Calculated properties

the aqueous conversion of [Bi(C6H6O7)(H2O)5]⁺ (distorted dodecahedral, singlet, ligand bound by 1 alcohol OH and 2 carboxyl O, protonated at carboxyl O and coordinated alcohol O) to [Bi(C6H6O7)(H2O)4]⁺ (pentagonal bipyramidal, singlet, ligand bound by 1 alcohol OH and 2 carboxyl O, protonated at carboxyl O and coordinated alcohol O), balanced by liquid water; ligand, in any protonation state: citrate
functional: PBE0-D3(BJ)/SMD//B3LYP-D4 with no outer waters
remark: not checked against measurements
Gibbs energy change under standard-state conditions at 25 °C: -1.7 kJ mol⁻¹

gaseous GaMe2(PH3), name: dimethyl(phosphine)gallium
functional: ωB97M-V//ωB97X-D3(BJ)
Ga 4p character of the excess-electron orbital in the fragmented anion: 33 %
Ga 4s character of the excess-electron orbital in the fragmented anion: 30 %
C 2p character of the excess-electron orbital in the fragmented anion: 16 %
H 1s character of the excess-electron orbital in the fragmented anion: 6 %
C 2s character of the excess-electron orbital in the fragmented anion: 4 %
proportion of the fragmented anion's extra-electron orbital not accounted for by shells occupied in the isolated atoms: 8 %

a-InGaZnO (In:Ga:Zn = 1:2:1), O atom (bonded to 2 Ga and 1 Zn; to 1 In, 2 Ga and 1 Zn without the defect; 2.76 Å from the defect) at interstitial H (charge -1; as a hydroxyl; nearest metals Ga at 2.4 Å, Ga at 2.4 Å, In at 2.8 Å, Ga at 2.9 Å and Ga at 3.0 Å)
functional: r2SCAN
remark: such values missed their lab check; a learned potential made the glass; it may ionize in a larger cell; metals trap two of the electrons, and in HSE06 such forms are almost never as stable as charge +1; includes a lasting rearrangement of the glass
¹⁷O quadrupolar coupling constant C_Q: 5.08 MHz
asymmetry η_Q of the quadrupole coupling tensor: 0.35

amorphous oxide of Ga and Zn in the atomic ratio 5:1, O atom (bonded to 2 Ga and 1 Zn; 3.32 Å from the defect) at an O vacancy holding two H (charge 0; as two H on metals; the missing O was bonded to 3 Ga; nearest metals Ga at 1.7 Å, Ga at 1.9 Å, Ga at 2.1 Å, Zn at 2.9 Å and Ga at 3.0 Å)
functional: r2SCAN
remark: not checked against measurements; a learned potential made the glass; with the core hole its sign may differ
initial-state contribution to the O 1s binding energy shift from the average over O atoms in the defect-free film: 0.39 eV
initial-state O 1s core-level binding energy shift relative to the same atom in the defect-free structure: -0.08 eV

O_i near the a-ZrO2/a-Al2O3 interface, interface 2, 1.2 Å into a-Al2O3, bonds to 1 Al + 1 O + 1 Zr (q = 0) and to 2 Al + 1 Zr (q = -2)
functional: TASK
remark: one site in one model; a metastable level in HSE06; the same calculation in HSE06 missed its lab check
E_t − E_v (0/-1), a-ZrO2: 1.84 eV

a single Ru adatom on Cu(100) with W in a quarter of its top layer
functional: RPBE
remark: not checked against measurements; a lower site may have been missed; the adatom is metastable, as it's lower once it enters or rearranges the surface; it may sink or react before it hops; the adatom is partly embedded, or the surface buckles under it; the added element's arrangement is assumed
hopping barrier along the easiest diffusion direction: 0.508 eV
adatom–surface atom exchange barrier, E_ex: 0.560 eV

amorphous oxide of In and Ga in the atomic ratio 2:1, O atom (bonded to 3 In and 1 Ga; 3.77 Å from the defect) at an O vacancy with one H 4.1 Å away (charge -1; as H on metal; the missing O was bonded to 1 In and 2 Ga; the metals nearest to the vacant site are In at 1.6 Å, In at 1.6 Å, In at 2.9 Å, In at 3.2 Å and Ga at 3.5 Å)
functional: LAK on r²SCAN geometries
remark: such values missed their lab check; a learned potential made the glass; metals trap two of the electrons, and in HSE06 such forms are almost never as stable as charge +1
¹⁷O quadrupolar coupling constant C_Q: 3.47 MHz

amorphous In-Ga oxide (In:Ga = 1:1), O atom (bonded to 2 In and 2 Ga; 2.35 Å from the defect) at an O vacancy (charge 0; the missing O was bonded to 3 In and 1 Ga; nearest metals Ga at 1.5 Å, In at 2.0 Å, In at 2.4 Å, In at 2.5 Å and Ga at 3.5 Å)
functional: r2SCAN
remark: not checked against measurements; a learned potential made the glass; with the core hole its sign may differ
initial-state contribution to the O 1s binding energy shift from the average over O atoms in the defect-free film: -0.24 eV
initial-state O 1s core-level binding energy shift relative to the same atom in the defect-free structure: 0.16 eV

substitutional indium (In_Al) near the interface in an amorphous Al2O3-on-In3GaZn2O8 stack, both layers amorphous, 1.1 Å into the amorphous Al2O3 from interface 2, at a site bonded to 4 O, Fermi level at the VBM of amorphous In3GaZn2O8, against tetragonal In and fcc Al
functional: r2SCAN
remark: one site in one model; not checked against measurements
formation energy of the defect with charge q = 0: 3.55 eV

the reaction (CH3)3CNH2* → CH3C(CH2)(CH3)NH2* + H* on Ru(0001) precovered with 1.9 (Cp) per nm², 1.59 nm² cell
functional: r²SCAN+rVV10//rev-vdW-DF2
remark: the same calculation in rev-vdW-DF2 missed its lab check on clean surfaces' barriers
activation barrier relative to the adsorbed reactant: 0.62 eV

hydroxylated m-ZrO2(-111) surface with 4.5 nm⁻² of bridging OH, reaction O-Zr(OMe)3* + H2O → O-Zr(OH)(OMe)2* + MeOH (co-reactant's ligand exchange; following O-H* + Zr(OMe)4 → O-Zr(OMe)3* + MeOH; the grafted Zr is bonded to two O of the surface), A_cell = 1.33 nm²
functional: r²SCAN+rVV10
saddle-point distance R(H···O) of the bond formed in the reaction: 1.22 Å
saddle-point distance R(Zr···O) of the bond formed in the reaction: 2.25 Å
TS bond length of the scissile O-H bond: 1.19 Å
TS bond length of the scissile Zr-O bond: 2.18 Å
TS imaginary frequency (lower bound): 670 cm⁻¹

low-density amorphous structure of InGaZnO4 at 4.75 grams per cubic centimetre, O atom (neighbours Ga at 1.87 Å (which has 4 O), In at 2.06 Å (3 O), In at 2.18 Å (5 O); 3.45 Å from the defect) at an O vacancy holding one H (charge 0; as H on metal; the missing O was bonded to 2 In and 1 Zn; nearest metals In at 1.6 Å, Zn at 2.4 Å, In at 2.4 Å, Ga at 3.0 Å and In at 3.7 Å)
functional: r2SCAN
remark: not checked against measurements; a learned potential made the glass; it may ionize in a larger cell; this form is never the stable one in HSE06
A_iso(¹⁷O): -49.9 MHz
oxygen-17 principal hyperfine parameter A of smallest magnitude: -41.2 MHz
oxygen-17 principal hyperfine parameter A of intermediate magnitude: -41.4 MHz
¹⁷O hyperfine principal value (largest in magnitude): -67.2 MHz

C on Si's site near the interface of SiO2 on the polar faces of 4H-SiC, 1.7 Å into the amorphous SiO2 from interface 1, the Si face, (0001), of 4H-SiC against SiO2, at a site bonded to 4 O
functional: HSE06
remark: one site in one model; shallow levels aren't counted
charge state of lowest formation energy for E_F from E_v to E_c of 4H-SiC: 0.00 e

excess Ir atom in non-crystalline GeO2, electron chemical potential at midgap
functional: r²SCAN+rVV10 on r²SCAN geometries
remark: not checked against measurements; a learned potential made the glass
equilibrium charge state: 1 e

alpha-quartz O2Si (space group P3_221, #154), Na(i)–C(O) center, charge 0, spin 1/2, about C1 symmetry, nucleus: Si with 3 O at 1.60 to 1.65 Å and 1 C at 1.85 Å, part of the defect, 1.85 Å from the atom with the most spin
functional: PBEsol on HSE06 geometries
remark: the isotropic part lacks core polarization
²⁹Si isotropic hyperfine coupling constant: 37.6 MHz
axial component b of the ²⁹Si hyperfine tensor (A∥ = a + 2b): -1.20 MHz

hydroxylated α-Al2O3(0001), with 15.3 bridging OH per nm², C atom (in C4H10AlO4; bonded to 3 H and Al) of the adsorbed product of the step O-AlMe(OiPr)* + O3 → O-AlMe(OCMe2-OOOH)* (earlier: AlMe2(OiPr) monomer binds at O-H and loses Me as CH4), coverage 0.73 per nm²
functional: r²SCAN ΔSCF on r²SCAN+rVV10 geometries
remark: its lab check passed, but had no case like this; the product may have lower forms
C 1s core-level binding energy (CLBE, from the surface's pre-adsorption vacuum level, aligned to one measured peak): 287.33 eV

amorphous oxide of In and Zn in the atomic ratio 5:1, O atom (bonded to 4 In; 3.06 Å from the defect) at an O vacancy holding two H (charge 0; as two H on metals; the missing O was bonded to 3 In; nearest metals In at 1.8 Å, In at 2.2 Å, In at 2.3 Å, In at 3.1 Å and In at 3.3 Å)
functional: r2SCAN
remark: not checked against measurements; a learned potential made the glass; includes a lasting rearrangement of the glass; with the core hole its sign may differ
initial-state contribution to the O 1s binding energy shift from the average over O atoms in the defect-free film: 0.22 eV
initial-state O 1s core-level binding energy shift relative to the same atom in the defect-free structure: 0.19 eV

HfSiO4 (space group I41/amd), La on Hf's site next to La on Hf's site, charge -1, spin 1/2, about C2h symmetry, nucleus: O with 1 Si at 1.61 Å and 2 La at 2.33 to 2.38 Å, with the most spin, mean of 2 alike
functional: HSE06
¹⁷O isotropic hyperfine coupling constant: -20.2 MHz
anisotropic ¹⁷O hyperfine coupling constant b (A∥ = a + 2b): -43.0 MHz
spin-up minus spin-down electron count in the atom's Voronoi cell: 0.263 electrons
s-orbital spin population in the atom's PAW sphere: 0.004 electrons
spin-up minus spin-down p occupation in the atom's PAW sphere: 0.229 electrons

amorphous oxide of In and Ga in the atomic ratio 1:5, O atom (bonded to 1 In and 2 Ga; 3.66 Å from the defect) at an O vacancy (charge 0; the missing O was bonded to 1 In and 2 Ga; nearest metals Ga at 1.5 Å, Ga at 1.7 Å, In at 2.2 Å, Ga at 3.5 Å and Ga at 3.6 Å)
functional: HSE06 on r²SCAN geometries
remark: such values missed their lab check; a learned potential made the glass
¹⁷O quadrupolar coupling constant C_Q: 6.31 MHz

NW2 (space group I4_1/amd, #141), La(W)
functional: PBEsol on r²SCAN geometries
remark: not checked against measurements; the host's order may not be its lowest
solution energy of La relative to bulk La and bulk W: 0.85 eV

fluorinated anatase TiO2(101), with 5.2 terminal F and 5.2 bridging F per nm², etch step *TiF + HF(g) → *TiF-F + H (on 1 O), where F is shared with Ti (HF splitting its H-F bond), at a site with one Ti that starts bonded to O at 1.86, O at 1.93, O at 1.93, O at 1.96, O at 2.00 and F at 1.98 Å, 1.16 nm² cell
functional: r²SCAN+rVV10
Ti-F distance at the transition state (a bond that the reaction forms): 2.05 Å
scissile F–H bond length in the transition structure: 1.18 Å
TS imaginary frequency (lower bound): 368 cm⁻¹

monoclinic HfO2 (space group P2_1/c, #14), H(i)–Mg(Hf) center, spin-polarized, total moment 0 μB at charge state +1 and 1 μB at charge state 0
functional: r2SCAN
remark: one charge is never the lowest (negative U); one vibration describes it poorly; such values missed their lab check
effective harmonic phonon energy of the q = +1 potential energy curve in the +1/0 configuration coordinate diagram: 70 meV
Huang–Rhys factor for lattice relaxation after the charge-state change +1 → 0, evaluated in charge state 0: 150
effective harmonic phonon energy of the q = 0 potential energy curve in the +1/0 configuration coordinate diagram: 24 meV

otherwise clean InP(110), reaction AsH2* → AsH* + H* (decomposition of an adsorbed fragment; the group's H moves to a surface P atom that is three or more bonds from its site) at two bonded surface atoms (In-AsH2 and P-H), 1.47 nm² cell
functional: ωB97M-V//r²SCAN+rVV10
remark: not checked against measurements
reaction energy: 0.77 eV

a-InGaZnO (In:Ga:Zn = 1:3:6), O atom (bonded to 4 Zn; 2.71 Å from the defect) at an O vacancy holding one H (charge +1; as H on metal; the missing O was bonded to 1 Ga and 3 Zn; nearest metals Zn at 1.8 Å, Zn at 1.8 Å, Zn at 2.7 Å, Zn at 2.9 Å and Ga at 2.9 Å)
functional: HSE06 on r²SCAN geometries
remark: such values missed their lab check; a learned potential made the glass; includes a lasting rearrangement of the glass; the sign means little, as η is near 1
¹⁷O quadrupolar coupling constant C_Q: 2.61 MHz